Calculated properties

formula & symmetry & system & method & result \\
\hline
CoAsO$_{4}$ & No. 12 & 2D form, 2 monolayers & rVV10 & ionization potential (IP) 7.36 eV \\
rubidium tetrachloroaurate & No. 15 & Se-on-Cl substitution (Se$_{Cl}$) (4-fold site), 1 out of 24 & WC & total magnetic moment per cell 1 μ_B; maximum spin magnetic moment on a single atom 0.368 μ_B \\